| Formula | Space group | System | Method | Remark | Result |
|---|---|---|---|---|---|
| Si (elemental silicon) | Fd-3m | Ta on an interstitial site at the Frank sessile partial dislocation of interstitial type, Burgers vector 1/3⟨111⟩, line along ⟨110⟩, fault plane (111), core structure: 5/7 ring, with every atom fourfold, one defect per 15.4 Å of line | r2SCAN | not checked against measurements | charge transition level ε(+1/0) at the dislocation core, relative to the bulk VBM 0.26 eV; (+2/+1) transition level above the bulk valence band maximum for the defect in bulk material 0.13 eV; (+1/0) transition level above the bulk valence band maximum for the defect in bulk material 0.27 eV; (0/-1) transition level above the bulk valence band maximum for the defect in bulk material 0.65 eV |
| GaN | P63mc | S on N's site at the threading screw (c-type) dislocation, Burgers vector [0001], line along [0001], lowest core structure found, one defect per 10.4 Å of line | r2SCAN | not checked against measurements | charge transition level ε(+1/-1) at the dislocation core, relative to the bulk VBM 2.20 eV |
| SiC (carborundum) | P6₃mc | carbon interstitial at the 90-degree Si-core basal-plane Shockley partial, 4H polytype, Burgers vector 1/3⟨1-100⟩, line along ⟨11-20⟩, glide plane (0001), core structure: glide set, with the double-period reconstruction, one defect per 12.3 Å of line | r2SCAN | not checked against measurements | charge transition level ε(+1/0) at the dislocation core, relative to the bulk VBM 1.18 eV; charge transition level ε(0/-1) at the dislocation core, relative to the bulk VBM 1.86 eV; charge transition level ε(-1/-2) at the dislocation core, relative to the bulk VBM 2.23 eV; (+2/+1) transition level above the bulk valence band maximum for the defect in bulk material 0.63 eV; (+1/0) transition level above the bulk valence band maximum for the defect in bulk material 1.13 eV; (0/-1) transition level above the bulk valence band maximum for the defect in bulk material 2.22 eV |
| GaAs (gallium monoarsenide) | F-43m | Si_Ga at the As core of the 90° Shockley partial dislocation, Burgers vector 1/6⟨112⟩, line along ⟨110⟩, glide plane (111), core structure: glide set, with the double-period reconstruction, one defect per 16.0 Å of line | HSE06 on r2SCAN geometries | not checked against measurements; includes the potential of a charged line, which depends on the cell | charge transition level ε(+1/-2) at the dislocation core, relative to the bulk VBM 0.69 eV; charge transition level ε(-2/-3) at the dislocation core, relative to the bulk VBM 1.02 eV |